Computed values

Compound; Theory; Remark; Log10 of the rate constant in cm³ molecule⁻¹ s⁻¹ (100 °C, high-pressure limit); Log10 of the rate constant in cm³ molecule⁻¹ s⁻¹ (200 °C, high-pressure limit); Log10 of the rate constant in cm³ molecule⁻¹ s⁻¹ (300 °C, high-pressure limit); Log10 of the rate constant in cm³ molecule⁻¹ s⁻¹ (400 °C, high-pressure limit)
the gas-phase protolysis ZrF4 + N2H4 → Zr(NH2NH)F3 + HF; transition-state theory with Eckart tunneling on PW6B95-D3(BJ)//ωB97X-D3(BJ); the same calculation in ωB97M-V missed its lab check on rates; -19.1; -17.9; -17.1; -16.5